Calculated properties

B2GP-PLYP-D3(BJ)//ωB97X-D3(BJ) gives electron-impact ion-pair formation from gas-phase Ir(SiH3) giving SiH3⁺ + Ir⁻ (remark: not checked against measurements) a thermochemical threshold energy at 0 K of 9.65 eV.
B2GP-PLYP-D3(BJ)//ωB97X-D3(BJ) gives the gas-phase dissociative ionization e⁻ + HfCl3(StBu) → HfCl2(StBu)⁺ (rearranged) + Cl + 2 e⁻ (remark: not checked against measurements) a thermochemical threshold energy at 0 K of 11.66 eV.
CCSD(T)//ωB97X-D3(BJ) predicts that the gas-phase dissociative ionization e⁻ + BMe2(SMe) → BMe(SMe) + CH3⁺ + 2 e⁻ (remark: not checked against measurements) has a thermochemical threshold energy at 0 K of 14.11 eV.
CCSD(T)//ωB97X-D3(BJ) gives the gas-phase dissociative ionization e⁻ + PdCp → Pd + Cp⁺ + 2 e⁻ (remark: not checked against measurements; a structure keeps a stray imaginary mode) a thermochemical threshold energy at 0 K of 10.38 eV.